Simulation summary

According to rVV10, BiAgCs2Br6 double perovskite has a volume per atom of 36.8 Å³ per atom.